r²SCAN with half a core hole gives an O atom (neighbours Zn at 1.97 Å (which has 4 O), Zn at 1.98 Å (4 O), In at 2.09 Å (5 O), Zn at 2.27 Å (4 O); 2.37 Å from the defect) at an O vacancy (charge 0; the missing O was bonded to 1 In and 3 Zn; nearest metals Zn at 1.7 Å, Zn at 1.9 Å, In at 2.0 Å, Zn at 2.5 Å and Ga at 3.5 Å) in amorphous InGaZnO₄ (remark: such values missed their lab check; a learned potential made the glass; it may ionize in a larger cell) an O K-edge XANES onset shift (same atom, with defect minus without) of -0.10 eV and a shift of the intensity-weighted mean energy of the O K-edge absorption vs. the same atom with the defect absent of -0.57 eV.